When CeCoNiAs2 (space group P4/nmm) is calculated with rMS-RPBEl, the N(E) within ~0.2 eV of E$_F$ is 0.631 states/eV per atom.